First-principles data

Formula; Symmetry; Case; Functional; Result; expt.
potassium mercury palladium fluoride K2HgPdF6; P21/c; transition: Néel; r²SCAN fit to orders, mean field; mean-field Néel temperature by the fit to orders 69 K; -
manganese titanium chloride MnTiCl4; P2/m; -; r²SCAN+U+rVV10 fit to orders, mean field; mean-field Néel temperature by the fit to orders 69 K; -
cadmium cobalt telluride CdCoTe2; Pmc21; transition: Néel; r²SCAN+rVV10 fit to orders, mean field; mean-field Néel temperature by the fit to orders 486 K; -
barium monoferrite; P-62m; transition: Néel; r²SCAN+U fit to orders, mean field; mean-field Néel temperature by the fit to orders 1309 K; -
SrCo2O4; Ama2; transition: Néel; r²SCAN+U fit to orders, mean field; mean-field Néel temperature by the fit to orders 1047 K; -
Ni2PO4F; I41/amd; transition: Néel; r²SCAN+U fit to orders; "mean-field Néel temperature by the fit to orders 51 K; Curie-Weiss temperature by the fit to orders -27 K; magnon bandwidth by the fit to orders 19 meV; magnon speed by the fit to orders 4.8 km/s"; -
Fe2OCl4; Cmc21; transition: Néel; r²SCAN+U+rVV10 fit to orders, mean field; mean-field Néel temperature by the fit to orders 1114 K; -
rubidium nickel iron chloride Rb2NiFeCl6; P4/mmm; -; r²SCAN+U+rVV10 fit to orders, mean field; mean-field Néel temperature by the fit to orders 390 K; -
cubic cesium manganese trichloride; -; -; r²SCAN+U+rVV10 fit to orders, mean field; mean-field Néel temperature by the fit to orders 122 K; -
Co2PO4F; I41/amd; transition: Néel; r²SCAN+U fit to orders, mean field; mean-field Néel temperature by the fit to orders 59 K; -
Fe2VO5; C2/c; transition: Néel; r²SCAN+U fit to orders, mean field; mean-field Néel temperature by the fit to orders 424 K; -
RuRbTeO6; Imma; transition: Néel; r²SCAN fit to orders; "mean-field Néel temperature by the fit to orders 459 K; Curie-Weiss temperature by the fit to orders -565 K; magnon bandwidth by the fit to orders 74 meV; magnon speed by the fit to orders 38.9 km/s"; -
RaVN2F4; I-4m2; transition: Néel; r²SCAN+U fit to orders, mean field; mean-field Néel temperature by the fit to orders 306 K; -
sodium ruthenium tantalum oxide Na2RuTaO6; P21/c; transition: Néel; r²SCAN fit to orders, mean field; mean-field Néel temperature by the fit to orders 277 K; -
rutile-type vanadium difluoride; -; transition: Néel; r²SCAN+U+rVV10 fit to orders; "mean-field Néel temperature by the fit to orders 30 K; Curie-Weiss temperature by the fit to orders -21 K"; Curie-Weiss temperature = -90 K (rutile, magnetic susceptibility)
chromium vanadium oxide CrVO3; R-3; transition: Néel; r²SCAN+U fit to orders, mean field; mean-field Néel temperature by the fit to orders 216 K; -